DFT results

[r2SCAN meta-GGA] InTlF3 (space group C2/m, No. 12), (110)-oriented surface, 12.5 Å film: calculated E_g (direct) = 2.893 eV
[r2SCAN meta-GGA] CsTlCu2Cl4 (space group I222), (010) surface, 11.9 Å film: electron affinity (EA) = 2.29 eV
[rev-vdW-DF2] KNa2Sb (space group Fm-3m), (110) surface, 5.4 Å film: ionization potential = 2.84 eV
[BLYP+D3(BJ)] BiAlPbBaO6 (space group F-43m, No. 216): ω_max(Γ) of the simulation cell = 645.2 cm-1